Computed values

With r²SCAN, we obtain for Sc3Rh4Cu in P4/mmm (elements: metals) a ΔE for the lowest-energy site swap of two unlike atoms of -0.69 eV. With r²SCAN, we obtain for hexagonal Mg2Ni a ΔE for the lowest-energy site swap of two unlike atoms of 1.48 eV. With r²SCAN, we obtain for Ca3Pd2Pb2 in Pbcm a ΔE for the lowest-energy site swap of two unlike atoms of 1.12 eV. With r²SCAN+rVV10, we obtain for CuHg2InSe4 in Cm a ΔE for the lowest-energy site swap of two unlike atoms of -0.15 eV. Calculations on LuInO3 in P63cm with r²SCAN yield a ΔE for the lowest-energy site swap of two unlike atoms of 0.78 eV. Calculations on Fe14CoAl in Cmmm with r²SCAN yield a ΔE for the lowest-energy site swap of two unlike atoms of -0.19 eV. Calculations on GeSiTe3 in P-31m with r²SCAN+rVV10 yield a ΔE for the lowest-energy site swap of two unlike atoms of 0.34 eV. With r²SCAN, we obtain for Cu2MgGeSe4 in I-42m a ΔE for the lowest-energy site swap of two unlike atoms of 0.25 eV. Calculations on stannite copper cadmium germanium selenide (elements: metals) with r²SCAN yield a ΔE for the lowest-energy site swap of two unlike atoms of 0.30 eV. Calculations on Zr3Al3N in Fd-3m with r²SCAN yield a ΔE for the lowest-energy site swap of two unlike atoms of 3.02 eV. With r²SCAN, we obtain for LaMgSi in I4/mmm a ΔE for the lowest-energy site swap of two unlike atoms of 2.33 eV. With r²SCAN+U, we obtain for TlFe(BO3)2 in R-3 a ΔE for the lowest-energy site swap of two unlike atoms of 0.96 eV.